First-principles data

Within PBEsol+U, Mn₂LuBaO₆ (space group P4/mmm, #123) is found to have an average DOS within approximately ±0.2 eV of the Fermi level of 0.163 states/eV per atom, a spin polarization around the Fermi energy of 42.90 % and a largest atomic spin magnetic moment of 2.692 Bohr magnetons.
NbCu (space group P4/mmm) was studied in LAK, where its average DOS within approximately ±0.2 eV of the Fermi level equals 0.894 states/eV per atom and its ⟨v_F⟩ equals 4.831 10⁵ m/s.